r²SCAN+rVV10 gives polar orthorhombic (Pca21) Hf₀.₅Zr₀.₅O₂ with Sr on 3.12% of the cation sites and compensating vacancies on 1.56% of the O sites (polar-phase (001) in-plane lattice, ε_∥ = +1%, this phase in its lowest-energy epitaxial orientation, single quasirandom Zr₁₆Hf₁₅SrO₆₃ supercell) an effective number of nearest neighbors of Sr of 6.3, an average bond distance of Sr to its bonded neighbors of 2.446 Å, an effective number of nearest neighbors of Hf of 6.6, an average bond distance of Hf to its bonded neighbors of 2.131 Å, an effective number of nearest neighbors of Zr of 6.6 and an average bond distance of Zr to its bonded neighbors of 2.146 Å.